DFT results

At the SOGGA level, Rb2K2AuICl2 (P2/m) (remark: doubtful) shows a mh* (harmonic average over directions) of 1.629 m_0. According to DFT (PBEsol), ordered In0.25Ga0.5Al0.25P (P-42m) (+0.5% biaxial strain parallel to (001)) has an E(ε) − E(0) of 0.323 meV/atom and an average of the two in-plane principal stresses (tension taken as positive) of 0.590 GPa.